First-principles data

Stillinger-Weber (force field) predicts that a sheet of ordered W$_{0.5}$Mo$_{0.5}$Se$_{1.5}$Te$_{0.25}$S$_{0.25}$ has an energy of mixing from WMoSe3Te and WMoSe3S as such sheets of 1.119 meV/atom.